Cd1 Pb1 Se3 Sn1 (space group P3m1) | PET-MAD-S 1.6 (machine-learned potential) | bulk modulus: 54 GPa
As1 Sc4 Te3 (space group Cmmm) | r2SCAN meta-GGA | mean atomic volume: 24.4 Å3/atom
Co1 Ta2 (space group I4/mcm) | PBEsol+DMFT | largest long-lived d-shell local moment in the paramagnetic state: 0.078 Bohr magnetons | largest unscreened (instantaneous) d-shell local moment: 1.435 Bohr magnetons | mass enhancement m*/m: 1.078
As1 Cs1 Zn1 (space group P4/nmm) | GGA-PBEsol | VRH shear modulus G: 15.86 GPa | E_Hill: 37.75 GPa | elastic modulus C11: 56.16 GPa | elastic modulus C12: 9.71 GPa | elastic modulus C13: 11.58 GPa | elastic modulus C33: 21.64 GPa